Calculated properties

crystal	symmetry	system	method	remark	result
MgO(100) surface without adsorbates	-	reaction TiCl4 → TiCl3* + Cl* (dissociative adsorption), 1.41 nm² surface cell	r²SCAN+rVV10	the saddle covers only part of the step	ZPE correction to the activation barrier, relative to the adsorbed state -0.02 eV; zero-point vibrational contribution to the energy of the activated complex, relative to the separated reactants 0.00 eV
a-GaZnO (Ga:Zn = 1:5)	-	Zn atom (bonded to 3 O; 2.99 Å from the defect) at an O vacancy with one H 2.8 Å away (charge -1; as H on metal; the missing O was bonded to 1 Ga and 2 Zn; the metals nearest to the vacant site are Zn at 1.5 Å, Ga at 1.6 Å, Zn at 1.9 Å, Zn at 3.2 Å and Zn at 3.5 Å)	HSE06 on r²SCAN geometries	such values missed their lab check; a learned potential made the glass; metals trap two of the electrons, and in HSE06 such forms are almost never as stable as charge +1	C_Q (e²qQ/h) of ⁶⁷Zn 57.5 MHz
C-type scandium oxide	-	Si_{i} defect	DFT-HSE06	-	shortest Si–O bond length, q = +1 1.70 Å
IGZO (InGaZnO4)	P2/m	(O_{i} + Hf_{In}) complex, with an ordered cation distribution, In sublattice site surrounded by 6 O at 2.19 Å on average, net spin moment 1 μB when the charge is +2 and 0 μB when it is +1	DFT-r2SCAN	one charge would lose its carrier to a band; such energies were too low in their lab check	vertical emission energy for radiative capture of an electron by the defect in charge state +2 0.97 eV; vertical hole photoionization energy of the defect in charge state +2 0.82 eV
monoclinic hafnium oxide	-	(V_{Hf} + Si_{Hf}) complex, charge state -3, C1 symmetry	PBEsol at r²SCAN's lattice	-	mean separation of the defect's silicon atom from 2 neighbouring oxygen atoms 1.591 Å
AlH(CH3) adsorbed on Al-terminated Al3Ti(110) precovered with 15.0 F per nm²	-	1.4 nm² cell	RPBE//rev-vdW-DF2	the same calculation in rev-vdW-DF2 missed its lab check on clean surfaces; the surface itself rearranges; the layer has a lower arrangement that the search missed; may include a further rebuilding of the surface	E_form (ref. Al(s), CH4(g)) 0.00 eV
reaction Ru(tmm)* → Ru* + tmm* on Al/Ru-terminated RuAl(110)	-	tmm: trimethylenemethane	harmonic transition-state theory on r²SCAN+rVV10//rev-vdW-DF2	the same calculation in rev-vdW-DF2 missed its lab check on barriers; the slab's lower magnetic state isn't used	log10 of the forward rate constant in s⁻¹ at 200 °C 2.5; log10 of the forward rate constant in s⁻¹ at 300 °C 4.3; log10 of the forward rate constant in s⁻¹ at 400 °C 5.6; lg(k_rev/s⁻¹) at 300 °C, site-normalised, unit coverages 8.7
Pd_5 on ML 1T-HfS2	-	putative global minimum, unreacted with the surface	DFT-PBEsol	the same calculation in r2SCAN+rVV10 missed its lab check; rests on an intact structure that is metastable against reacting with the surface	E_frag (3 + 2 atoms, fragments adsorbed) -0.05 eV
4H-silicon carbide	-	(O_{i} + V_{Si}) complex, Si site with quasi-cubic stacking, spin magnetic moments of 1 μB in the -1 charge state and 0 μB in the -2 charge state, with the -1 state in a metastable atomic configuration	DFT-HSE06	the same atoms are lower as another defect; such values missed their lab check	full width at half maximum of the emission band at 0 K for hole capture at charge -2 0.40 eV
reaction Al(CH3CH(CH2)CH3)2(dmap)* → Al(CH3CH(CH2)CH3)2* + dmap* on Al/Cu-terminated θ-CuAl2(101)	-	dmap: 1-dimethylamino-2-propoxide	harmonic transition-state theory on r²SCAN+rVV10//rev-vdW-DF2	the same calculation in rev-vdW-DF2 missed its lab check on barriers; the surface itself rearranges; DFT didn't follow the whole path	log10 of the forward rate constant in s⁻¹ at 200 °C -0.4; log10 of the forward rate constant in s⁻¹ at 300 °C 2.0; log10 of the forward rate constant in s⁻¹ at 400 °C 3.7; lg(k_rev/s⁻¹) at 300 °C, site-normalised, unit coverages 1.7; reactive sticking coefficient at 300 °C (log10) -1.1
clean (100) surface of copper	-	Cl atom (bonded to 4 Cu of the surface) of reacted SiCl4 (split into Cl3Si (on Cu) and Cl (on Cu)), 0.99 nm⁻² coverage	r²SCAN+rVV10	other products may be lower	length of the shortest bond from chlorine to surface copper 2.43 Å; distance from Cl to the farthest surface Cu atom bonded to it 2.47 Å; height h above the top non-H atom of the adsorbate-free slab 1.7 Å
tungsten (W)	-	V_{W}-mediated Ga_{W} diffusion, path: the lowest for long-range travel	DFT-PBEsol	this method missed its lab check	migration volume (positive if pressure raises the barrier) 0.1 Å^3; dE_m/dε for in-plane biaxial strain, (110) plane (ε > 0 in tension, min. over orientations) -70 meV/%; maximum ∂Em/∂ε_biax over orientations, (110) plane, tensile strain positive 50 meV/%; lower limit over orientations of the slope of hopping barrier versus tensile strain, uniaxial loading along [100] -15 meV/%; maximum strain derivative of the migration barrier over orientations, uniaxial stress along [100] (tensile strain positive) 6 meV/%
gas-phase silylation reaction Co(CH2CHCH2)(CO)3 + SiHCl3 → Co(SiCl3)(CO)3 + CH3CHCH2	-	-	ωB97X-D3(BJ)	an atom bridges the metal and another atom in the product	d(Co–Si) of the new bond in the first product 2.15 Å; first-product Mayer bond order for the newly created Co–Si bond 0.94; Hirshfeld charge of Co in the first product -0.11 e
germanium (Ge)	-	(H_{i} + In_{Ge}) complex, at the measured lattice, charge 0, atom: Ge with 3 Ge at 2.42 to 2.44 Å and 1 In at 2.52 Å, 2.5 Å from the defect	PBEsol ΔSCF on r²SCAN geometries	such values missed their lab check; one k-point can split like atoms by about 0.3 eV; less sure, as charge may have moved towards the hole	EB(Ge 2p) − EB(Ge 2p, perfect crystal) -0.28 eV
EtSH adsorbed on GaN(10-10), with one NH2 on each top Ga and one H on each top N	-	coverage 1.01 per nm², intact	r²SCAN+rVV10	-	shortest H···N hydrogen-bond distance (adsorbate S-H donor) 2.07 Å; maximum adsorption-induced S–H bond length change 0.021 Å
gas-phase ligand exchange Ru(CH3)Cp(CO)2 + Zn(C2H5)2 → Ru(C2H5)Cp(CO)2 + Zn(C2H5)(CH3)	-	-	ωB97X-D3(BJ)	-	d(Ru–C) of the new bond in the first product 2.13 Å; first-product Mayer bond order for the newly created Ru–C bond 0.91; Hirshfeld charge of Ru in the first product 0.33 e; distance between the newly bonded Zn and C atoms in the second product 1.94 Å; Mayer bond order (MBO) of the newly formed Zn–C bond in the second product 1.01; Hirshfeld (stockholder) charge on the second product's Zn atom 0.48 e
zinc oxide (ZnO)	-	Au_{Zn} defect, lowest-energy structure taken separately for each charge	DFT-HSE06	not checked against measurements	charge-state +1 relaxation volume, Fermi level pinned to the valence band edge 12.2 Å^3; ΔV_rel (q = +1, EF = EC) 14.8 Å^3; dE_f/dε_∥ ((001) biaxial strain, tension positive, charge state +1, EF = E_VBM) -236 meV/%; strain derivative of the defect formation energy for uniaxial stress along [100] (tensile strain positive), charge state +1, EF at the VBM, minimum over defect orientations -115 meV/%; max. dE_f/dε over orientations (uniaxial stress ∥ [100], tensile ε > 0, q = +1, EF = E_VBM) -42 meV/%
Zn at the site of an aluminum dangling bond with three N neighbours, near the interface of Si3N4 grown on the polar faces of Al0.25Ga0.75N	-	depth 0.7 Å in Al0.25Ga0.75N from interface 1 between metal-polar (0001) Al0.25Ga0.75N and Si3N4	DFT-HSE06	one site in one model; one charge is only metastable; this method missed its lab check	(0/-1) charge transition level above the VBM of Al0.25Ga0.75N 4.19 eV; (-1/-2) charge transition level above the VBM of Al0.25Ga0.75N 4.62 eV
a 4-atom Rh cluster on bare monoclinic ZrO2(-111)	-	lowest form found, unreacted with the surface	rev-vdW-DF2	the same calculation in r2SCAN+rVV10 missed its lab check	per-atom energy with the bulk metal as zero 2.05 eV; E_bind per atom, free-atom reference (positive = stable) 4.06 eV; E_frag (2 + 2 atoms, fragments adsorbed) 1.55 eV
CdTe:N (F-43m, N_N = 4.5×10²⁰ cm⁻³, 3.12% of Te sites)	-	periodic dopant array, charge state q = 0, cell fixed to the undoped r2SCAN+rVV10 lattice, no SOC	TASK on r²SCAN geometries	not checked against measurements	EV − EF (undoped host with the same number of holes in jellium) 0.127 eV
dissociation of adsorbed SiCl4 into adsorbed SiCl3 and Cl on CO-precovered Ni/Si-terminated NiSi(111) (6.9 CO/nm²)	-	surface cell area 1.16 nm²	rev-vdW-DF2	the surface itself rearranges	Cl-Si bond length in the transition state (breaking bond) 2.40 Å; magnitude of the imaginary vibrational wavenumber at the saddle point, slab kept rigid 101 cm⁻¹; net QTAIM charge on the adsorbate in the transition state -0.42 e; zero-point vibrational energy correction to the forward reaction barrier -0.03 eV
3-layer WS2 structure ordered AbA, CaC, AcA from bottom to top	-	site order: bottom to top, uppercase = anion	optB86b-vdW	not checked against measurements; this method probably binds layers somewhat too strongly	interlayer E_bind (per interface) 25.14 meV/Å²
gas-phase reaction Cu(acac)2 + SiH2I2 → Cu(acac)I + SiH2IOC(CH3)(CHC(CH3)(O))	-	acac: acetylacetonate	ωB97X-D3(BJ)	-	R_Cu–O (reacting bond in reactant 1) 1.92 Å; Mayer bond order of the first reactant's reacting copper–oxygen bond 1.16; Hirshfeld charge of Cu in the first reactant 0.65 e; r(Si-I) for the reacting bond of reactant 2 2.41 Å; Mayer bond order in reactant 2 of the Si–I bond involved in the reaction 1.18; charge on the silicon centre in the second reactant by Hirshfeld partitioning 0.24 e
clean (10-10)-oriented AlN surface	-	F atom (bonded to Al of the surface) of reacted hexafluoroacetylacetone (enol) (split into C5H2F5O2 (on Al and N) and F (on Al)), 1.08 nm⁻² coverage	r²SCAN on r²SCAN+rVV10 geometries	other products may be lower	initial-state Bader charge of F (no core hole) -0.87 e; Bader charge on F in the core-hole state, including the charge of the hole -0.02 e; change in adsorbate Bader electron population from the ground state to the core-hole state (overestimates electron transfer) 0.11
gold (Au)	Fm-3m	vacancy-assisted Si migration, replacing gold, with a gold-site vacancy as its partner	DFT-r2SCAN	not checked against measurements; too small to resolve in some methods	migration barrier in all three dimensions 0.03 eV
a-InGaO (In:Ga = 1:5)	-	Ga atom (bonded to 4 O; 3.07 Å from the defect) at an O vacancy holding one H (charge +1; as H on metal; the missing O was bonded to 3 Ga; nearest metals Ga at 1.9 Å, Ga at 2.1 Å, Ga at 2.4 Å, Ga at 3.4 Å and Ga at 3.6 Å)	DFT-r2SCAN	not checked against measurements; a learned potential made the glass; includes a lasting rearrangement of the glass; without the cell's charged background, about 0.2 eV higher per unit of positive charge; with the core hole its sign may differ	initial-state Ga 1s core-level shift (CLS) from the mean Ga binding energy in the defect-free film -0.32 eV; ΔEB(Ga 1s, initial state) with respect to the same site in the defect-free cell 0.16 eV
(001)-oriented polar orthorhombic HfO2 (space group Pca2_1) between short-circuited (110)-oriented molybdenum electrodes	-	8 cation planes thick, bcc Mo strained to fit the film, abrupt single-domain model, polarization counted from cubic fluorite, with 1 O added for each outermost cation at its top interface, polarized away from the top interface	PBEsol on r²SCAN+rVV10 geometries	the same calculation in HSE06 missed its lab check	n-type SBH (polarization away from the interface) 1.97 eV; Schottky barrier for electrons ΦBn (P toward the contact) 2.03 eV; hole barrier height for polarization directed away from the interface 2.40 eV; φBp at the interface where P points from the film into the electrode 2.35 eV
non-crystalline In–Ga–Zn oxide with [In]:[Ga]:[Zn] = 5:1:6	-	Zn atom (neighbours O at 1.97, 2.00 and 2.15 Å; H at 1.60 Å; nearest metal Zn at 2.77 Å; 1.6 Å from the defect) at interstitial H (charge -1; as H on metal; nearest metals Zn at 1.6 Å, Zn at 1.7 Å, In at 3.1 Å, In at 3.4 Å and Zn at 3.4 Å)	DFT-r2SCAN	not checked against measurements; a learned potential made the glass; usually not the lowest form at this charge; includes a lasting rearrangement of the glass; without the cell's charged background, about 0.2 eV higher per unit of positive charge; with the core hole its sign may differ	initial-state Zn 1s core-level shift (CLS) from the mean Zn binding energy in the defect-free film 0.89 eV; ΔEB(Zn 1s, initial state) with respect to the same site in the defect-free cell 0.28 eV
the gas-phase protolysis Ga(OH)2F + H2O → Ga(OH)3 + HF	-	-	PW6B95-D3(BJ)//ωB97X-D3(BJ)	-	molar reaction enthalpy ΔrH at T = 298 K 27.3 kJ mol⁻¹
α-quartz GeO2	P3121	Pt on Ge's site, with the pure elements as reservoirs	DFT-HSE06	a hybrid suits this metal reservoir poorly; not checked against measurements	formation energy (charge -1, Fermi level at VBM) 10.68 eV; formation energy (charge -2, Fermi level at VBM) 15.70 eV
the reaction Al(C2H5)3* → Al(C2H5)2* + C2H5* on Al/Sc-terminated Al3Sc(111) precovered with 2.5 acac per nm²	-	2.03 nm² cell, acac: acetylacetonate	r²SCAN+rVV10//rev-vdW-DF2	the same calculation in rev-vdW-DF2 missed its lab check on clean surfaces' barriers; the layer rearranges into a higher form than its reference, and a lower one may exist; the clean surface's cell may differ in width	difference in gas-referenced transition-state energy between the covered and clean surfaces (covered − clean) 0.71 eV
gas-phase dissociative electron attachment e⁻ + AlCl2(dmae) → AlCl2 + dmae⁻	-	dmae: 2-dimethylaminoethoxo	CCSD(T)//ωB97X-D3(BJ)	not checked against measurements	0 K thermochemical limit for the reaction 4.47 eV